[HSE06] baddeleyite (zirconia), Al substitutional on Zr adjacent to a C substitutional on O, charge 0, spin 1/2, on the O site with 3 Zr at a mean 2.09 Å, about C1 symmetry, nucleus: Zr with 7 O at 2.03 to 2.34 Å, 3.31 Å from the atom with the most spin (remark: this charge is never the stable one; the isotropic part lacks core polarization): ⁹¹Zr anisotropic hyperfine coupling constant b (A∥ = a + 2b) = -1.53 MHz
[DD-PBE0 on HSE06 geometries] HZO (Pc), Mg substitutional on Hf adjacent to an O vacancy, polar orthorhombic phase, Hf and Zr in alternate (001) planes, charge -1, spin 1/2, on the O site with 2 Hf and 1 Zr at a mean 2.11 Å, about C1 symmetry, nucleus: Zr with 6 O at 2.02 to 2.23 Å, with the most spin (remark: the isotropic part lacks core polarization): ⁹¹Zr anisotropic hyperfine coupling constant b (A∥ = a + 2b) = -12.0 MHz